Calculated properties

At the Stillinger-Weber (force field) level, Zn5SeTe4 (space group I-4m2) shows an elastic constant C44 of 27.59 GPa, a Poisson's ratio (Hill average) of 0.324, a longitudinal speed of sound in a polycrystal of 4.034 km/s, a transverse speed of sound in a polycrystal of 2.059 km/s and an elastic Debye temperature of 228.4 K.

At the PET-OMat-S (machine-learned potential) level, rhombohedral InAl4P4As (space group R3m, No. 160) shows an elastic constant C44 of 36.35 GPa, a Poisson's ratio (Hill average) of 0.265, a Vickers hardness (empirical estimate) of 6.221 GPa, a longitudinal speed of sound in a polycrystal of 6.422 km/s, a transverse speed of sound in a polycrystal of 3.632 km/s and an elastic Debye temperature of 426.5 K.

At the MACE-MPA-0+D3(BJ) (machine-learned potential) level, Ba3SiN3 (space group R-3) shows an elastic constant C44 of 22.77 GPa, a Poisson's ratio (Hill average) of 0.298, a longitudinal speed of sound in a polycrystal of 4.046 km/s, a transverse speed of sound in a polycrystal of 2.172 km/s and an elastic Debye temperature of 259.0 K.

At the MACE-MPA-0 (machine-learned potential) level, rhombohedral BaCuGe2 (space group R-3m, No. 166) shows an elastic constant C44 of 28.37 GPa, a Poisson's ratio (Hill average) of 0.324, a longitudinal speed of sound in a polycrystal of 3.537 km/s, a transverse speed of sound in a polycrystal of 1.806 km/s and an elastic Debye temperature of 210.0 K.

At the LDA level, CdHfPd2 (space group Fm-3m) shows an elastic constant C44 of 78.38 GPa, a Poisson's ratio (Hill average) of 0.394, a longitudinal speed of sound in a polycrystal of 4.247 km/s, a transverse speed of sound in a polycrystal of 1.773 km/s and an elastic Debye temperature of 234.8 K.

According to PET-OMat-S (machine-learned potential), trigonal Ba3CoNb2O9 (barium cobalt niobate) (space group P-3m1, No. 164) has an elastic constant C44 of 51.89 GPa, a Poisson's ratio (Hill average) of 0.291, a longitudinal speed of sound in a polycrystal of 5.815 km/s, a transverse speed of sound in a polycrystal of 3.157 km/s and an elastic Debye temperature of 432.6 K.

At the PET-OMat-S (machine-learned potential) level, tetragonal HfTiRuCo (space group P4mm, No. 99) shows an elastic constant C44 of 65.92 GPa, a Poisson's ratio (Hill average) of 0.314, a longitudinal speed of sound in a polycrystal of 4.979 km/s, a transverse speed of sound in a polycrystal of 2.592 km/s and an elastic Debye temperature of 348.3 K.

At the Stillinger-Weber (force field) level, trigonal Hg3Zn5S7Se (space group P3m1, No. 156) shows an elastic constant C44 of 23.54 GPa, a Poisson's ratio (Hill average) of 0.349, a longitudinal speed of sound in a polycrystal of 4.574 km/s, a transverse speed of sound in a polycrystal of 2.205 km/s and an elastic Debye temperature of 263.1 K.

According to PET-OMat-S (machine-learned potential), tetragonal BaLa2MgS5 (space group I4/mcm, No. 140) has an elastic constant C44 of 26.59 GPa, a Poisson's ratio (Hill average) of 0.282, a longitudinal speed of sound in a polycrystal of 4.587 km/s, a transverse speed of sound in a polycrystal of 2.526 km/s and an elastic Debye temperature of 286.1 K.

According to PET-OMAD-S (machine-learned potential), tetragonal Ba4Mg3Cu (space group P4/mmm, No. 123) has an elastic constant C44 of 11.80 GPa, a Poisson's ratio (Hill average) of 0.279, a longitudinal speed of sound in a polycrystal of 2.825 km/s, a transverse speed of sound in a polycrystal of 1.565 km/s and an elastic Debye temperature of 157.3 K.

According to MACE-MPA-0 (machine-learned potential), tetragonal Ca3CePd4 (space group P4/mmm, No. 123) has an elastic constant C44 of 22.19 GPa, a Poisson's ratio (Hill average) of 0.327, a longitudinal speed of sound in a polycrystal of 3.690 km/s, a transverse speed of sound in a polycrystal of 1.870 km/s and an elastic Debye temperature of 221.5 K.

According to MACE-MPA-0 (machine-learned potential), tetragonal La2CrCo3P4 (space group P-4m2, No. 115) has an elastic constant C44 of 80.87 GPa, a Poisson's ratio (Hill average) of 0.263, a longitudinal speed of sound in a polycrystal of 5.720 km/s, a transverse speed of sound in a polycrystal of 3.243 km/s and an elastic Debye temperature of 430.1 K.

At the PET-OMAD-S (machine-learned potential) level, rhombohedral CaAl2P2 (space group R-3m, No. 166) shows an elastic constant C44 of 40.57 GPa, a Poisson's ratio (Hill average) of 0.230, a longitudinal speed of sound in a polycrystal of 7.178 km/s, a transverse speed of sound in a polycrystal of 4.251 km/s and an elastic Debye temperature of 508.6 K.

At the PET-MAD-S 1.6 (machine-learned potential) level, tetragonal YAg2Al2 (space group I4/mmm, No. 139) shows an elastic constant C44 of 45.35 GPa and a Poisson's ratio (Hill average) of 0.386.

According to PET-MAD-S 1.6 (machine-learned potential), rhombohedral HgCd4SSe4 (space group R3m, No. 160) has an elastic constant C44 of 12.97 GPa, a Poisson's ratio (Hill average) of 0.364, a longitudinal speed of sound in a polycrystal of 3.456 km/s, a transverse speed of sound in a polycrystal of 1.597 km/s and an elastic Debye temperature of 175.7 K.

According to PBEsol, Fe3As (space group Pm-3n) has an elastic constant C44 of 58.79 GPa, a largest spin moment on one atom of 2.277 μB, a Poisson's ratio (Hill average) of 0.304, a longitudinal speed of sound in a polycrystal of 5.833 km/s, a transverse speed of sound in a polycrystal of 3.093 km/s and an elastic Debye temperature of 454.0 K.

At the MACE-MPA-0 (machine-learned potential) level, hexagonal ScAl2Ga6 (space group P6/mmm, No. 191) (remark: doubtful: it relaxed to a cell whose proportions differ from the given one's by over 8%) shows an elastic constant C44 of 18.94 GPa and a Poisson's ratio (Hill average) of 0.436.

According to MACE-MPA-0 (machine-learned potential), rhombohedral PtV2Ge4 (space group R-3m, No. 166) has an elastic constant C44 of 97.42 GPa, a Poisson's ratio (Hill average) of 0.308, a longitudinal speed of sound in a polycrystal of 4.825 km/s, a transverse speed of sound in a polycrystal of 2.541 km/s and an elastic Debye temperature of 329.7 K.

According to PBEsol, trigonal BaRhO6Br (space group P312, No. 149) has an elastic constant C44 of 36.91 GPa, a Poisson's ratio (Hill average) of 0.311, a longitudinal speed of sound in a polycrystal of 5.348 km/s, a transverse speed of sound in a polycrystal of 2.800 km/s and an elastic Debye temperature of 380.6 K.

At the PET-OMAD-S (machine-learned potential) level, Pt3AgCd2 (space group P4/mmm) shows an elastic constant C44 of 71.89 GPa, a Poisson's ratio (Hill average) of 0.364, a longitudinal speed of sound in a polycrystal of 3.844 km/s, a transverse speed of sound in a polycrystal of 1.776 km/s and an elastic Debye temperature of 234.8 K.

At the PET-OMat-S (machine-learned potential) level, hexagonal Y3Au2Cu3 (space group P-62m, No. 189) shows an elastic constant C44 of 33.66 GPa, a Poisson's ratio (Hill average) of 0.336, a longitudinal speed of sound in a polycrystal of 3.716 km/s, a transverse speed of sound in a polycrystal of 1.846 km/s and an elastic Debye temperature of 224.5 K.

According to PET-OMat-S (machine-learned potential), hexagonal RhCo6Pt (space group P-6m2, No. 187) has an elastic constant C44 of 80.68 GPa, a Poisson's ratio (Hill average) of 0.200, a longitudinal speed of sound in a polycrystal of 4.483 km/s, a transverse speed of sound in a polycrystal of 2.745 km/s and an elastic Debye temperature of 394.8 K.

At the LDA level, tetragonal Ta2Ni2AlIn (space group P-4m2, No. 115) (lattice fixed to that of Ta2Pt2AlIn) shows an elastic constant C44 of 59.23 GPa, a Poisson's ratio (Hill average) of 0.206, a longitudinal speed of sound in a polycrystal of 4.265 km/s, a transverse speed of sound in a polycrystal of 2.596 km/s and an elastic Debye temperature of 322.5 K.

At the PBEsol level, hexagonal LuNbN2 (space group P63/mmc, No. 194) shows an elastic constant C44 of 195.6 GPa, a Poisson's ratio (Hill average) of 0.213, a longitudinal speed of sound in a polycrystal of 6.931 km/s, a transverse speed of sound in a polycrystal of 4.184 km/s and an elastic Debye temperature of 611.4 K.

At the PET-MAD-S 1.6 (machine-learned potential) level, tetragonal RuPd4Zn5 (space group P4/mmm, No. 123) shows an elastic constant C44 of 83.93 GPa and a Poisson's ratio (Hill average) of 0.400.

According to MACE-MPA-0 (machine-learned potential), hexagonal TiZr8 (space group P6/mmm, No. 191) has an elastic constant C44 of 28.51 GPa, a Poisson's ratio (Hill average) of 0.325, a longitudinal speed of sound in a polycrystal of 4.669 km/s, a transverse speed of sound in a polycrystal of 2.378 km/s and an elastic Debye temperature of 281.4 K.

At the SevenNet-l3i5 (machine-learned potential) level, rhombohedral EuOBr (europium oxybromide) (space group R-3m, No. 166) shows an elastic constant C44 of 3.50 GPa and a Poisson's ratio (Hill average) of 0.305.

According to MACE-MPA-0 (machine-learned potential), Ru6CoSi7 (space group P4/mmm) has an elastic constant C44 of 83.40 GPa, a Poisson's ratio (Hill average) of 0.337, a longitudinal speed of sound in a polycrystal of 7.317 km/s, a transverse speed of sound in a polycrystal of 3.625 km/s and an elastic Debye temperature of 524.2 K.

At the EAM (force field) level, tetragonal Fe4NiAl5 (space group P4/mmm, No. 123) shows an elastic constant C44 of 64.22 GPa, a Poisson's ratio (Hill average) of 0.305, a longitudinal speed of sound in a polycrystal of 5.054 km/s, a transverse speed of sound in a polycrystal of 2.677 km/s and an elastic Debye temperature of 375.0 K.

According to PET-OMAD-S (machine-learned potential), tetragonal Pd5Zn (space group P4/mmm, No. 123) has an elastic constant C44 of 81.76 GPa, a Poisson's ratio (Hill average) of 0.374, a longitudinal speed of sound in a polycrystal of 4.638 km/s, a transverse speed of sound in a polycrystal of 2.079 km/s and an elastic Debye temperature of 287.9 K.

At the PET-MAD-S 1.6 (machine-learned potential) level, tetragonal YLuSb (space group P4/nmm, No. 129) (lattice fixed to that of YScSb) shows an elastic constant C44 of 37.55 GPa, a Poisson's ratio (Hill average) of 0.291, a longitudinal speed of sound in a polycrystal of 3.863 km/s, a transverse speed of sound in a polycrystal of 2.098 km/s and an elastic Debye temperature of 236.3 K.

According to PBEsol, tetragonal Na5CoSeO2 (space group P4/mmm, No. 123) has an elastic constant C44 of 14.06 GPa, a largest spin moment on one atom of 1.733 μB, a Poisson's ratio (Hill average) of 0.276, a longitudinal speed of sound in a polycrystal of 4.784 km/s, a transverse speed of sound in a polycrystal of 2.662 km/s and an elastic Debye temperature of 329.9 K.